formula & symmetry & case & functional & remark & isotropic ¹⁷⁷Hf hyperfine coupling a [MHz] & axial ¹⁷⁷Hf hyperfine coupling b (A∥ = a + 2b) [MHz] \\
\hline
monoclinic HfO2 & P21/c, No. 14 & (C(O) + C(O)) complex, charge -1, spin 1/2, on the O site with 4 Hf at a mean 2.20 Å and the O site with 3 Hf at a mean 2.08 Å, about C1 symmetry, nucleus: Hf with 5 O at 2.03 to 2.21 Å and 2 C at 2.14 to 2.17 Å, 2.14 Å from the atom with the most spin & r2SCAN on HSE06 geometries & hardly checked against measurements for such a metal; the orbital term is left out, and may be large; the isotropic part lacks core polarization & -8.40 & 1.19 \\